Computed values

compound; case; method; remark; result
amorphous SiOCN network in which 11% of the atoms are hydrogen (simulation cell Si40O40N18C10H14); reaction Si-O + CH3OH → Si-OCH3 + H-O of one molecule with one Si-O bond, initial structure without the molecule, one site selected for a low TS, d(Si–O) = 1.63 Å, ∠Si–O–Si = 156°, neighbors: 4 O (attacked Si), 2 Si (leaving O); r²SCAN+rVV10; the glass is a bond-switching model; "QTAIM charge of the attacked Si center 3.26 e; Bader charge of the leaving oxygen -1.63 e"
normal-density amorphous SiO2 generated by bond switching; reaction Si-O + HBr → Si-Br + H-O of one molecule with one Si-O bond, reactant state with the molecule at the site, one scissile bond of 1.62 Å picked for a low-energy TS, attacked Si centre bearing 4 O, departing O bearing 2 Si at 122° to the scissile bond; r²SCAN+rVV10; the glass is a bond-switching model; "QTAIM charge of the attacked Si center 3.26 e; Bader charge of the leaving oxygen -1.61 e; net Bader charge on the reacting molecule's Br -0.21 e; QTAIM charge of the transferred H atom 0.24 e"
fluorosilicate glass (SiOF) with 7% F (modelled as Si36F8O68); reaction Si-F + H2S → Si-SH + HF of one molecule with one Si-F bond, at one 1.58 Å bond picked for a low transition state and for a low product, with the attacked Si bonded to 1 F and 3 O, and the leaving F to 1 Si, before the molecule comes; r²SCAN+rVV10; the glass is a bond-switching model; "QTAIM charge of the attacked Si center 3.28 e; Bader charge of the leaving fluorine -0.84 e"
hydrogenated amorphous silicon carbide (SiC:H) with 42% H (modelled as Si40C44H60); reaction Si-CH3 + CH3OH → Si-OCH3 + CH4 of one molecule with one Si-CH3 bond, at one 1.89 Å bond picked for a low product, with the attacked Si bonded to 4 C, and the leaving C to 3 H and 1 Si at angles of 104°, 109° and 122° to the bond, before the molecule comes; r²SCAN+rVV10; the glass is a bond-switching model; "QTAIM charge of the attacked Si center 2.79 e; Bader charge of the leaving carbon -0.72 e"
borophosphosilicate glass with three B and two P to 14 Si (modelled as Si28B6P4O75); reaction Si-O + CH3OH → Si-OCH3 + H-O of one molecule with one Si-O bond, at one 1.66 Å bond picked for a low transition state, with the attacked Si bonded to 4 O, and the leaving O to 1 P and 1 Si at an angle of 123° to the bond, at the transition state; r²SCAN+rVV10; "the glass is a bond-switching model; other bonds change too; a higher saddle may lie on the way"; "QTAIM charge of the attacked Si center 3.25 e; Bader charge of the leaving oxygen -1.51 e; net Bader charge on the reacting molecule's O -1.36 e; QTAIM charge of the transferred H atom 0.69 e"
organosilicate glass (SiCOH) with one methyl group to each Si (modelled as Si22C22O33H66); reaction Si-O + H2S → Si-SH + H-O of one molecule with one Si-O bond, at one 1.62 Å bond picked as typical, with the attacked Si bonded to 3 O and 1 C, and the leaving O to 2 Si at an angle of 148° to the bond, in the product; r²SCAN+rVV10; the glass is a bond-switching model; "QTAIM charge of the attacked Si center 3.02 e; Bader charge of the leaving oxygen -1.49 e; net Bader charge on the reacting molecule's S -0.70 e; QTAIM charge of the transferred H atom 0.67 e"
amorphous SiO_x (x = 1.5) in a supercell of composition Si44O66; reaction Si-O + H2 → Si-H + H-O of one molecule with one Si-O bond, at one 1.66 Å bond picked for a low transition state, with the attacked Si bonded to 3 O and 1 Si, and the leaving O to 2 Si at an angle of 121° to the bond, at the transition state; r²SCAN+rVV10; the glass is a bond-switching model; "QTAIM charge of the attacked Si center 2.51 e; Bader charge of the leaving oxygen -1.54 e; partial charge (Bader) on the attacking H of the molecule -0.57 e; QTAIM charge of the transferred H atom 0.55 e"
amorphous-phase Zn2SiO4; reaction Si-O + CH3OH → Si-OCH3 + H-O of one molecule with one Si-O bond, at one 1.66 Å bond picked for a low transition state and for a low product, with the attacked Si bonded to 4 O, and the leaving O to 1 Si and 2 Zn at angles of 125° and 130° to the bond, with the molecule beside it, before it reacts; r²SCAN+rVV10; "a learned potential made the glass; other bonds change too"; "QTAIM charge of the attacked Si center 3.22 e; Bader charge of the leaving oxygen -1.48 e; net Bader charge on the reacting molecule's O -1.24 e; QTAIM charge of the transferred H atom 0.67 e"
amorphous-phase Si4O5N2; reaction Si-O + HCl → Si-Cl + H-O of one molecule with one Si-O bond, TS, one typical site with d(Si–O) = 1.64 Å and ∠Si–O–Si = 117° before reaction, attacked Si bound to 3 O + 1 N, leaving O to 2 Si; r²SCAN+rVV10; a learned potential made the glass; "QTAIM charge of the attacked Si center 3.19 e; Bader charge of the leaving oxygen -1.57 e; net Bader charge on the reacting molecule's Cl -0.65 e; QTAIM charge of the transferred H atom 0.61 e"
Si46N32C26H28 model of a-SiCN:H at 21 at% H; reaction Si-N + H2 → Si-H + H-N of one molecule with one Si-N bond, at one 1.87 Å bond picked for a low transition state, with the attacked Si bonded to 3 N and 1 C, and the leaving N to 3 Si at angles of 108° and 133° to the bond, before the molecule comes; r²SCAN+rVV10; the glass is a bond-switching model; "QTAIM charge of the attacked Si center 2.95 e; Bader charge of the leaving nitrogen -2.24 e"
hybrid organosilica glass (SiCOH) with CH2 substituted for one in four bridging oxygens (simulation cell Si32C16O48H32); reaction Si-O + CH3OH → Si-OCH3 + H-O of one molecule with one Si-O bond, at one 1.64 Å bond picked for a low product, with the attacked Si bonded to 3 O and 1 C, and the leaving O to 2 Si at an angle of 135° to the bond, at the transition state; r²SCAN+rVV10; the glass is a bond-switching model; "QTAIM charge of the attacked Si center 3.13 e; Bader charge of the leaving oxygen -1.54 e; net Bader charge on the reacting molecule's O -1.31 e; QTAIM charge of the transferred H atom 0.65 e"
amorphous Si42C10O64 cell representing H-free SiOC with 9 at.% C; reaction Si-O + H2S → Si-SH + H-O of one molecule with one Si-O bond, pre-reaction complex at one representative 1.66 Å Si–O bond, attacked Si coordinated by 3 O and 1 C, leaving O by 2 Si, Si–O–Si angle 129°; r²SCAN+rVV10; the glass is a bond-switching model; "QTAIM charge of the attacked Si center 3.14 e; Bader charge of the leaving oxygen -1.64 e; net Bader charge on the reacting molecule's S 0.07 e; QTAIM charge of the transferred H atom -0.02 e"
a-Si:H with 10 at.% H (H12Si108 model); reaction Si-H + H2S → Si-SH + H2 of one molecule with one Si-H bond, at one 1.49 Å bond picked as typical, with the attacked Si bonded to 1 H and 3 Si, and the leaving H to 1 Si, with the molecule beside it, before it reacts; r²SCAN+rVV10; "a learned potential made the glass; other bonds change too"; "QTAIM charge of the attacked Si center 0.50 e; Bader charge of the leaving hydrogen -0.61 e; net Bader charge on the reacting molecule's S -0.18 e; QTAIM charge of the transferred H atom 0.08 e"
amorphous-phase HfSiO4; reaction Si-O + HCl → Si-Cl + H-O of one molecule with one Si-O bond, at a 1.65 Å Si–O bond taken as representative, attacked Si coordinated to 4 O, leaving O to 1 Si and 2 Hf at angles of 125° and 137° to the bond, IS with the molecule adjacent; r²SCAN+rVV10; a learned potential made the glass; "QTAIM charge of the attacked Si center 3.24 e; Bader charge of the leaving oxygen -1.48 e; net Bader charge on the reacting molecule's Cl -0.37 e; QTAIM charge of the transferred H atom 0.36 e"
amorphous porous organosilicate (SiCOH) with a 2:3 molar ratio of methyl groups to silicon (Si27C18O45H54 structural model); reaction Si-CH3 + H2S → Si-SH + CH4 of one molecule with one Si-CH3 bond, one reaction site chosen for a low transition state (1.84 Å bond, attacked Si with 3 O and 1 C nearest neighbors, leaving C with 3 H and 1 Si at 111°, 111° and 111° to the bond), evaluated in the pre-reaction complex; r²SCAN+rVV10; the glass is a bond-switching model; "QTAIM charge of the attacked Si center 3.16 e; Bader charge of the leaving carbon -0.70 e; net Bader charge on the reacting molecule's S 0.02 e; QTAIM charge of the transferred H atom -0.02 e"